Simulation summary

compound & space group & system & functional & remark & result \\
\hline
β-silicon nitride & P6₃/m & germanium replacing silicon & DD-RSH-CAM & - & distance from the Ge atom to its nearest neighbour, N (charge -4) 2.03 Å; displacement of the Ge atom from the lattice site (charge -4) 1.96 Å \\
Be-substituted 3C-SiC (F-43m, 1.56% of the Si sublattice, dopant concentration 7.6×10²⁰ cm⁻³) & - & periodic array of neutral dopants, at the undoped r2SCAN lattice, site symmetry 3m, no spin-orbit coupling & r²SCAN & the same calculation in HSE06 missed its lab check; another form is close in energy, and other methods may prefer it & optical effective mass (undoped host with as many holes in rigid bands) 0.688 m_e; unscreened plasma energy (undoped host with as many holes in rigid bands) 1.23 eV \\
monoclinic hafnium oxide & P2₁/c & beryllium replacing hafnium, charge -1, spin 1/2, about C1 symmetry, nucleus: O with 3 Hf at 2.09 to 2.18 Å and 1 O at 2.19 Å, 2.19 Å from the atom with the most spin & HSE & this charge is never the stable one & isotropic ¹⁷O hyperfine coupling a -56.3 MHz; axial ¹⁷O hyperfine coupling b (A∥ = a + 2b) -50.0 MHz; quadrupole coupling eQVzz/h of ¹⁷O -5.52 MHz; field-gradient asymmetry η 0.44; net spin on the atom (in its Voronoi cell) 0.307 electrons; net s spin on the atom (in its PAW sphere) 0.009 electrons \\
a-Nb₂O₅ & - & one H2O molecule, at one cell's lowest site, centred 1.66 Å from the nearest atom of the undisturbed glass, closest contact H to O 1.54 Å & r2SCAN on r2SCAN+rVV10 geometries & not checked against measurements; a learned potential made the glass; bonds of the glass change; for the intact gas, which may also react with the glass; counted from a lower form of the glass & solution energy (from the free gas, negative if bound) -0.86 eV \\
amorphous In-Ga-Zn-O (In:Ga:Zn = 1:3:6) & - & O atom (neighbours Ga at 1.88 Å (which has 4 O), Zn at 2.06 Å (4 O), Zn at 2.09 Å (4 O), In at 2.17 Å (5 O); 2.38 Å from the defect) at an O vacancy (charge +2; the missing O was bonded to 1 Ga and 3 Zn; nearest metals Zn at 2.2 Å, Ga at 2.3 Å, Zn at 2.5 Å, Zn at 2.6 Å and Ga at 3.1 Å) & LAK on r2SCAN geometries & such values missed their lab check; a learned potential made the glass; includes a lasting rearrangement of the glass & quadrupole coupling C_Q of ¹⁷O -2.16 MHz; field-gradient asymmetry η 0.66 \\
gaseous GeH3Ph & - & name: phenylgermane & G0W0@ωB97X-D3(BJ)//ωB97X-D3(BJ) & not checked against measurements & binding energy of occupied level 14 (counted from the highest, with levels of like energy grouped) 23.5 eV; binding energy of occupied level 15 (counted from the highest, with levels of like energy grouped) 26.4 eV \\
MeOH adsorbed on bare 4H-SiC(11-20) & - & coverage 0.93 per nm², intact & HSE06-D3//r2SCAN+rVV10 & the same calculation in r2SCAN+rVV10 missed its lab check; at best metastable, as a reacted form is lower in r2SCAN+rVV10 & adsorption energy (negative if bound) -1.78 eV \\
dissociation of adsorbed MoF₅ into adsorbed MoF₄ and F on C₂H₅-precovered Mo(110) (3.6 C₂H₅ per nm²) & - & 1.12 nm² cell & RPBE//rev-vdW-DF2 & it may split as it lands & activation barrier from the adsorbed reactant 0.45 eV \\
cubic gallium antimonide & - & cobalt replacing gallium, charge -1, 3 unpaired electrons, no free-carrier scattering, 1e20 defects/cm³ & r2SCAN + T-matrix and Boltzmann transport & this method missed its lab check on dopants that give free carriers; the defect's scattering is probably a little low; leaves out scattering by the defect's spin or reorientation & lattice thermal conductivity at 300 K (with only the defect's force-constant change) 29.7 W/(m K) \\
orthorhombic Si₂CN₄ (silicon carbodiimide nitride) & Aea2 & manganese replacing silicon & DD-RSH-CAM & this method missed its lab check & lowest stable charge -2 e \\
splitting of surface-bound WOF₄ into adsorbed WOF₃ and one fluorine adatom on the silicon-terminated (112) face of tetragonal WSi₂ precovered with 12.1 oxygen atoms per square nanometer & - & 1.24 nm² cell & harmonic transition-state theory on RPBE//rev-vdW-DF2 & the surface itself rearranges; the layer rearranges into a higher form than its reference, and a lower one may exist; the barrier may be too high, as the path starts above the reactants' lowest state; may include a further rebuilding of the surface; DFT didn't follow the whole path; an earlier saddle may be higher & log10 of the backward rate constant in s⁻¹ (300 °C, per site at unit coverages) 3.1 \\
amorphous In-Ga oxide (In:Ga = 1:2) & - & In atom (bonded to 6 O; 3.77 Å from the defect) at an O vacancy (charge +2; the missing O was bonded to 1 In and 2 Ga; nearest metals Ga at 1.7 Å, Ga at 2.0 Å, In at 2.5 Å, Ga at 3.0 Å and Ga at 3.0 Å) & LAK on r2SCAN geometries & such values missed their lab check, which had only other elements; a learned potential made the glass & quadrupole coupling C_Q of ¹¹⁵In -164 MHz \\